Simulation summary

cubic cobalt disilicide (Fm-3m, No. 225), carbon atoms inserted at random interstitial positions, 5.8 per 100 host lattice sites, initially placed at the site picked by a machine-learned interatomic potential; r²SCAN on PBEsol geometries (remark: the interstitials may not be on their most stable site; many defects may have changed form on relaxing; not fully relaxed); change in energy per interstitial (if begun instead near sites of Co, with those atoms pushed between the sites): 0.03 eV; change in energy per interstitial (if begun instead on the site that a DFT search chose): -0.23 eV